Within SevenNet-0 (machine-learned potential), ZrTiSi2 in No. 11 (+2% biaxial strain parallel to (100)) is found to have an elastic strain energy of 9.820 meV/atom and a mean in-plane normal stress in the tension-positive convention of 4.657 GPa.
Within MACE-MPA-0 (machine-learned potential), NaCoCl3 in Cmcm (+0.8% biaxial strain in the (001) plane) is found to have an elastic strain energy of 0.580 meV/atom and a mean in-plane normal stress in the tension-positive convention of 0.548 GPa.